First-principles data

According to HSE06 at r2SCAN's lattice, an O self-interstitial (O_i) in Hf1 O4 Zr1 (Pc) (polar o-phase, Hf/Zr on alternating (001) planes, q = -2, defect point group C1) has a mean O–Zr distance (defect O to 2 Zr neighbours) of 2.085 Å.